Calculated properties

r2SCAN gives Cs12K3Au4 [Im-3m] an average volume per atom of 81.2 A^3/atom.
r²SCAN+U gives CrGaTeO6 [P42nm, no. 102] a Λ_50 (r2SCAN+U phonon BTE, 300 K) of 98.6 nm and a four-phonon scattering fraction for heat-carrying modes at 300 K from the Boltzmann transport equation with r2SCAN+U of 3.0 %.